crystal	symmetry	method	average volume per atom [Å³/atom]
Au3ScCl6	C2/m	r²SCAN+rVV10	23.8